First-principles data

Crystal	Case	Functional	Remark	Segregation energy from its most stable site in bulk CoSi2 (negative if bound) [eV]
interstitially C-doped Σ17 (1 -5 5)/(-7 -1 1) asymmetric GB (61.9°) in CoSi2 (C1, fluorite)	site ranked 97 of 107 from the most stable by a learned potential, 0.99 solute atoms per nm²	RPBE	not checked against measurements	0.93